## Cs2NiSb2 in Pnma
HSE06 results
computed VBM–CBM gap: 1.5 eV